Task: estimate the PBEsol ΔSCF on r2SCAN+rVV10 geometries result for a surface O atom (bonded to Zr, and to Zr of the adsorbate; 0.6 Å above the adsorbate-free surface's top heavy atom) beside the adsorbed product of the step (O)2Zr(NEtMe)2* + H2O → (O)2Zr(NEtMe)(OH)* + HNEtMe (earlier: Zr(NEtMe)4 binds at O-H and loses NEtMe as HNEtMe, then the grafted group loses NEtMe as HNEtMe to another O-H) on hydroxylated (-111) surface of monoclinic ZrO<sub>2</sub> with 4.5 bridging OH groups per nm² (areal coverage of 0.75 per square nanometer) (remark: its lab check passed, but had no case like this; the product may have lower forms).
Answer: O 1s binding energy (referenced to the vacuum level of the adsorbate-free surface, calibrated to one measured line) 533.96 eV and E<sub>B</sub>(O 1s) − E<sub>B</sub>(substrate O 1s) -0.87 eV

Task: estimate the HSE06 result for an Ir<sub>Hf</sub> center in tetragonal hafnia (remark: spin-orbit coupling matters here, and is left out; less sure for a partly filled d or f shell; the host's gap may be too narrow).
Answer: (-/3-) CTL above the VBM 3.72 eV and (-/3-) CTL below the CBM 2.61 eV